According to RPBE, N impurity at the Σ9 (114)[1-10] symmetric tilt grain boundary in face-centered cubic Ir (1.25 nm² per solute atom) (remark: the same calculation in r2SCAN missed its lab check) has a minimum segregation energy over all sites, relative to an interstitial site in bulk Ir (negative if bound) of -1.42 eV.